At the r²SCAN+rVV10 level, K₃Ag₃Ta₂Se₈ [C2/c] shows a modulus of rigidity of 7.8 GPa, a Young's modulus of 20.7 GPa, a ν of 0.33, a ρ_calc of 5.04 g/cm^3, a modulus of hydrostatic compression of 19.2 GPa and an elastic anisotropy index Aᵁ of 2.0.

According to r²SCAN+rVV10, La₈Sn₃Bi₃ [C2] has an electronic density of states at the Fermi level N(EF) of 0.81 per eV per atom.

At the r²SCAN+U level, MgMnV₄O₁₂ [C2] shows a net magnetic moment μ of 0.28 μB/atom.

According to r²SCAN, recoil-free γ-ray resonance absorption by tin-119 in Sr₂Pd₄GaSn₃ [P4̄m2] has an average isomer shift relative to CaSnO₃ or SnO₂ of 1.83 mm/s.

According to r²SCAN, La2ZnGa [P4/mmm] has an interband contribution to ε2 at 0.5 eV of 47, an interband contribution to ε2 at 0.75 eV of 25, an interband contribution to ε2 at 1 eV of 37, an interband contribution to ε2 at 1.25 eV of 44, an interband contribution to ε2 at 1.5 eV of 36 and an interband contribution to ε2 at 2 eV of 23.

According to r²SCAN, RbTlTiO₃ [Cmcm] has a Ti–O nearest-neighbor distance of 1.74 Å, a Tl–O nearest-neighbor distance of 2.48 Å and a Rb–O nearest-neighbor distance of 2.99 Å.

At the r²SCAN+rVV10 level, Cs₂PaBr₅Cl [I4mm] shows a me* (DOS) of 7.7 m_0, an electron effective density of states (Nc) at 300 K of 5.4e+20 cm^-3, an energy offset of the next same-spin conduction band of 0.00 eV, an E_CBM(opposite spin) − E_CBM of 0.48 eV, a valence-band density-of-states effective mass of 23 m_0 and an effective DOS Nv (T = 300 K) of 2.7e+21 cm^-3.

According to r²SCAN, CaBi₇Ti₆O₂₄ [P1] has a magnetization of 0.024 T.

At the r²SCAN+rVV10 level, Na₃BaYb₂BiSb₂ [Amm2] shows a ⟨V_Bader⟩(Na) of 10.0 Å³, a ⟨V_Bader⟩(Ba) of 30.7 Å³, a ⟨V_Bader⟩(Yb) of 22.3 Å³, a ⟨V_Bader⟩(Bi) of 60.2 Å³ and a ⟨V_Bader⟩(Sb) of 53.7 Å³.

At the r²SCAN level, ZrSn(BO₃)₂ [R3̄] shows an absolute value of the nuclear quadrupole coupling constant of oxygen of 3.25 MHz and a highest O NQR frequency of 0.874 MHz.

At the r²SCAN + SOC level, Li₃Mg₂SbO₆ [C2/m] shows a spin splitting of the valence band of 0.00 meV, a spin-splitting coefficient αVB of 0.00 eV Å, a conduction band spin-splitting energy of 0.00 meV and a SOC-induced spin-splitting parameter α (conduction band) of 0.00 eV Å.

According to r²SCAN+rVV10, K₃Na₂AuP₂ [P6₃/mmc] has a ⟨V_Bader⟩(K) of 23.3 Å³, a ⟨V_Bader⟩(Na) of 12.5 Å³, a ⟨V_Bader⟩(Au) of 36.0 Å³ and a ⟨V_Bader⟩(P) of 47.6 Å³.